Calculated properties

In2O3 (amorphous), O atom (bonded to 4 In; 3.38 Å from the defect) at an O vacancy (charge +2; the missing O was bonded to 3 In; nearest metals In at 2.2 Å, In at 2.4 Å, In at 2.6 Å, In at 3.0 Å and In at 3.4 Å) | r2SCAN meta-GGA (remark: such values missed their lab check; a learned potential made the glass) | ¹⁷O quadrupolar coupling constant C_Q 1.79 MHz | quadrupolar asymmetry 0.72
a-In–Ga–Zn–O with cation ratio In:Ga:Zn = 3:1:1, O atom (bonded to 2 In and 1 Zn; 3.98 Å from the defect) at an O vacancy with one H 2.2 Å away (charge -1; as H on metal; the missing O was bonded to 2 In and 1 Zn; the metals nearest to the vacant site are In at 1.6 Å, Zn at 1.7 Å, In at 2.4 Å, Ga at 3.3 Å and In at 3.5 Å) | LAK on r2SCAN geometries (remark: such values missed their lab check; a learned potential made the glass; it may ionize in a larger cell; metals trap two of the electrons, and in HSE06 such forms are almost never as stable as charge +1) | ¹⁷O quadrupolar coupling constant C_Q 3.40 MHz
amorphous gallium zinc oxide with an atomic Ga:Zn ratio of 5:1, O atom (bonded to 3 Ga at 1.83 to 1.91 Å), defect-free, quenched sample 5 | HSE06 on r2SCAN geometries (remark: such values missed their lab check; a learned potential made the glass) | ¹⁷O quadrupolar coupling constant C_Q 5.72 MHz
amorphous gallium zinc oxide with an atomic Ga:Zn ratio of 1:1, O atom (bonded to 1 Ga and 2 Zn; 3.83 Å from the defect) at an O vacancy (charge 0; the missing O was bonded to 1 Ga and 2 Zn; nearest metals Ga at 1.4 Å, Zn at 1.5 Å, Zn at 1.8 Å, Ga at 3.3 Å and Ga at 3.4 Å) | LAK on r2SCAN geometries (remark: such values missed their lab check; a learned potential made the glass) | ¹⁷O quadrupolar coupling constant C_Q 3.84 MHz
amorphous In-Ga-Zn oxide (In:Ga:Zn = 3:1:2), O atom (bonded to 3 In and 1 Zn; to 2 In and 2 Zn without the defect; 2.78 Å from the defect) at two interstitial H from a split H2 (charge 0; as one H on metal and a hydroxyl; the metals nearest to either H are Zn at 1.6 Å, Zn at 1.9 Å, Ga at 2.3 Å, Zn at 2.5 Å and In at 2.7 Å) | HSE06 on r2SCAN geometries (remark: such values missed their lab check; a learned potential made the glass; includes a lasting rearrangement of the glass; the sign means little, as η is near 1) | ¹⁷O quadrupolar coupling constant C_Q 1.70 MHz
amorphous In-Ga-Zn oxide (In:Ga:Zn = 2:1:3), O atom (bonded to 2 In and 2 Zn; 3.08 Å from the defect) at an O vacancy holding one H (charge -1; as H on metal; the missing O was bonded to 3 In and 1 Zn; nearest metals In at 2.0 Å, In at 2.1 Å, Zn at 2.4 Å, Zn at 3.2 Å and Zn at 3.2 Å) | r2SCAN meta-GGA (remark: such values missed their lab check; a learned potential made the glass; it may ionize in a larger cell; metals trap two of the electrons, and in HSE06 such forms are almost never as stable as charge +1; includes a lasting rearrangement of the glass; the sign means little, as η is near 1) | ¹⁷O quadrupolar coupling constant C_Q 2.92 MHz | quadrupolar asymmetry 0.96
a-InGaZnO4 (cooling rate 3 K/ps), O atom (bonded to 1 In, 1 Ga and 1 Zn; 3.34 Å from the defect) at interstitial H (charge +1; as a hydroxyl; nearest metals Ga at 2.4 Å, Zn at 2.5 Å, In at 2.9 Å, Zn at 3.0 Å and Ga at 3.3 Å) | r2SCAN meta-GGA (remark: such values missed their lab check; a learned potential made the glass) | ¹⁷O quadrupolar coupling constant C_Q 3.37 MHz | quadrupolar asymmetry 0.52
a-In–Ga–Zn–O with cation ratio In:Ga:Zn = 3:2:1, O atom (bonded to 2 In and 2 Zn at 1.90 to 2.42 Å), defect-free, quenched sample 7 | HSE06 on r2SCAN geometries (remark: such values missed their lab check; a learned potential made the glass; the sign means little, as η is near 1) | ¹⁷O quadrupolar coupling constant C_Q -2.55 MHz
a-In–Ga–Zn–O with cation ratio In:Ga:Zn = 1:3:6, O atom (bonded to 1 In and 2 Zn; 2.89 Å from the defect) at interstitial H (charge +1; as a hydroxyl; nearest metals Zn at 2.3 Å, Zn at 2.4 Å, Zn at 2.8 Å, Zn at 2.9 Å and In at 2.9 Å) | r2SCAN meta-GGA (remark: such values missed their lab check; a learned potential made the glass) | ¹⁷O quadrupolar coupling constant C_Q 5.24 MHz | quadrupolar asymmetry 0.57
a-In–Ga–Zn–O with cation ratio In:Ga:Zn = 1:4:1, O atom (bonded to 3 Ga and 1 Zn at 1.84 to 2.19 Å), defect-free, quenched sample 4 | HSE06 on r2SCAN geometries (remark: such values missed their lab check; a learned potential made the glass) | ¹⁷O quadrupolar coupling constant C_Q 3.57 MHz
amorphous indium zinc oxide with an atomic In:Zn ratio of 1:1, O atom (bonded to 2 In and 2 Zn; to 1 In and 2 Zn without the defect; 3.47 Å from the defect) at an O vacancy (charge +2; the missing O was bonded to 2 In and 2 Zn; nearest metals In at 2.2 Å, Zn at 2.3 Å, Zn at 2.5 Å, In at 2.7 Å and Zn at 2.9 Å) | r2SCAN meta-GGA (remark: such values missed their lab check; a learned potential made the glass; includes a lasting rearrangement of the glass) | ¹⁷O quadrupolar coupling constant C_Q -0.98 MHz | quadrupolar asymmetry 0.32
amorphous gallium zinc oxide with an atomic Ga:Zn ratio of 1:2, O atom (bonded to 1 Ga and 2 Zn; to 1 Ga and 3 Zn without the defect; 3.01 Å from the defect) at an O vacancy (charge +2; the missing O was bonded to 1 Ga and 3 Zn; nearest metals Zn at 2.5 Å, Zn at 2.7 Å, Zn at 2.8 Å, Zn at 2.9 Å and Ga at 3.0 Å) | LAK on r2SCAN geometries (remark: such values missed their lab check; a learned potential made the glass; includes a lasting rearrangement of the glass) | ¹⁷O quadrupolar coupling constant C_Q 4.11 MHz
a-In–Ga–Zn–O with cation ratio In:Ga:Zn = 2:1:2, O atom (bonded to 1 In, 1 Ga and 2 Zn; 3.77 Å from the defect) at interstitial H (charge -1; as a hydroxyl; nearest metals In at 2.6 Å, In at 2.6 Å, Zn at 2.8 Å, In at 2.9 Å and Zn at 3.1 Å) | LAK on r2SCAN geometries (remark: such values missed their lab check; a learned potential made the glass; it may ionize in a larger cell; metals trap two of the electrons, and in HSE06 such forms are almost never as stable as charge +1) | ¹⁷O quadrupolar coupling constant C_Q 2.34 MHz
amorphous indium gallium oxide with an atomic In:Ga ratio of 3:1, O atom (bonded to 1 In and 2 Ga at 1.82 to 2.14 Å), defect-free, quenched sample 5 | HSE06 on r2SCAN geometries (remark: such values missed their lab check; a learned potential made the glass) | ¹⁷O quadrupolar coupling constant C_Q 5.89 MHz
amorphous gallium zinc oxide with an atomic Ga:Zn ratio of 1:5, O atom (bonded to 2 Ga and 1 Zn; to 2 Ga and 2 Zn without the defect; 2.58 Å from the defect) at an O vacancy (charge +2; the missing O was bonded to 1 Ga and 2 Zn; nearest metals Zn at 1.8 Å, Zn at 1.8 Å, Ga at 2.9 Å, Zn at 3.1 Å and Zn at 3.5 Å) | LAK on r2SCAN geometries (remark: such values missed their lab check; a learned potential made the glass; the sign means little, as η is near 1) | ¹⁷O quadrupolar coupling constant C_Q -4.22 MHz
amorphous indium zinc oxide with an atomic In:Zn ratio of 5:1, O atom (bonded to 4 In; 2.46 Å from the defect) at an O vacancy (charge +2; the missing O was bonded to 3 In; nearest metals In at 2.3 Å, In at 2.5 Å, In at 2.8 Å, In at 3.2 Å and In at 3.2 Å) | LAK on r2SCAN geometries (remark: such values missed their lab check; a learned potential made the glass) | ¹⁷O quadrupolar coupling constant C_Q -2.60 MHz